Calculated properties

| Formula | Space group | Theory | Atomic volume [Å3/atom] |
|---|---|---|---|
| InGa7P5As3 | Cm | GFN1-xTB (tight binding) | 23.2 |